Computed values

Formula & Symmetry & System & Functional & Volume [Å³ per atom] \\
\hline
AgFe2SbTe4 & Aem2 & - & SevenNet-0 (machine-learned potential) & 31 \\
Sn3Se4 & C2/m & -2% (001) biaxial strain & DFT (PBEsol) & 27 \\